DFT results

When MgZrTe2I2 [P-3m1, trigonal] is calculated with r2SCAN+D4, the theoretical density is 5.17 g/cm³ and the energy relative to the most stable decomposition products is 11 meV per atom.
When Hf4NbPtBi2 [I4/mcm, tetragonal] is calculated with DFT-r2SCAN, the E_form is -0.42 eV per atom.
We ran r2SCAN+rVV10 on Mg2BeTeSe2 [Imm2, orthorhombic] and found that its shear modulus of elasticity is 22 GPa and its Young's modulus of elasticity is 58 GPa.
When post-perovskite calcium iridate is calculated with DFT-r2SCAN, the theoretical density is 8.24 g/cm³, the energy relative to the most stable decomposition products is -2 meV per atom, the crystal binding energy relative to isolated atoms is 5.45 eV per atom and the D(EF) is 0.24 per eV per atom.
We ran DFT-r2SCAN on ordered Mg0.5Zn2.5Be2S5 [Cm, monoclinic] and found that its theoretical density is 3.33 g/cm³, its energy relative to the most stable decomposition products is 38 meV per atom and its crystal binding energy relative to isolated atoms is 3.80 eV per atom.
When HfZrVTe2 [I4mm, tetragonal] is calculated with r2SCAN+D4, the theoretical density is 7.91 g/cm³ and the D(EF) is 0.378 per eV per atom.
We ran r2SCAN+rVV10 on LiTe2 [Pa-3] (no spin) and found that its E_form is -0.41 eV per atom.
When the (211) face of K2NaTeSe2Cl [Amm2, orthorhombic] is calculated with r2SCAN+rVV10 (remark: may be polar), the surface energy is 0.37 J/m2.
We ran DFT-r2SCAN on samarium tantalate (SmTaO4) [C2/c, monoclinic] (remark: 4f moments left out) and found that its net spin moment is 0.00 Bohr magnetons per atom.
We ran perturbation theory (r2SCAN) on Ag2ZnSnS4 [I-42m] and found that its high-frequency dielectric constant ε∞ used in the AMSET calculation is 6.9.
We ran DFT-r2SCAN on Ag2CdGeSe4 [I-4, tetragonal] and found that its B0 is 51 GPa.
When NaTaVCo2Sb3 [P3m1, trigonal] is calculated with DFT-r2SCAN, the theoretical density is 7.58 g/cm³ and the crystal binding energy relative to isolated atoms is 4.13 eV per atom.
When ordered TlI0.5Cl0.5 [I-4m2, tetragonal] (carriers: electrons) is calculated with DFT-HSE06, the minimum vertical separation between the two lowest conduction bands near the CBM (HSE06, up to 5 eV) is 0.48 eV.
We ran DFT-r2SCAN on mu-Ta6Fe7 and found that its E_form is -0.09 eV per atom.
We ran r2SCANh on BaTaNbO6 [P2/m, monoclinic] and found that its ion-clamped dielectric constant is 4.48, its frequency of the softest optical mode at the Brillouin-zone center is -61 1/cm and its highest Γ-point phonon frequency including LO–TO splitting is 861 1/cm.
We ran Boltzmann equation in PET-MAD, on a structure that the potential relaxed and DFT didn't on AgLa3GeSe3S4 [P63, hexagonal] (temperature: 300) and found that its MLIP-BTE ⟨κ_lat⟩ at room temperature is 1.30 W/m·K, its κL along the highest-κL direction (BTE, MLIP, 300 K) is 1.84 W/m·K, its phonon thermal conductivity κph in the direction where it is lowest, from the Boltzmann equation with an ML potential at room temperature is 1.03 W/m·K, its ratio of largest to smallest principal lattice thermal conductivity at room temperature from the phonon Boltzmann equation with a machine-learnt potential is 1.80, its isotropic average of κl at room temperature in the absence of isotopic disorder (MLFF-based Boltzmann transport calculation) is 1.31 W/m·K and its MLIP-BTE average phonon linewidth normalized by frequency at room temperature is 2.10 %.
We ran r2SCANh on KCuSb2Te4 [R3m] and found that its calculated lowest direct bandgap is 0.95 eV, its theoretical density is 5.55 g/cm³ and its energy relative to the most stable decomposition products is 48 meV per atom.
When BPH4 [Pmma, orthorhombic] is calculated with DFT-HSE06, the calculated energy gap is 5.74 eV.
When LaYO2Te [I4mm, tetragonal] is calculated with DFT-r2SCAN, the B0 is 78 GPa.
When Cs2AgSbSe4 [P-1, triclinic] (temperature: 300) is calculated with Boltzmann equation in r2SCAN+rVV10, the average phonon linewidth-to-frequency ratio at room temperature from the Boltzmann transport equation with r2SCAN is 10.61 %.
When TlTaS2 [P-6m2] is calculated with r2SCAN+rVV10, the V/N is 21.8 Å³ per atom.
When LiCr2Te4 [C2/m, monoclinic] is calculated with DFT-r2SCAN, the shear modulus of elasticity is 16 GPa and the Young's modulus of elasticity is 41 GPa.
When Sc3ReC4 [Immm, orthorhombic] is calculated with DFT-r2SCAN, the net spin moment is 0.00 Bohr magnetons per atom.
When Sc3Ni2Si7 [Cmmm] is calculated with DFT-PBEsol, the B0 is 127 GPa.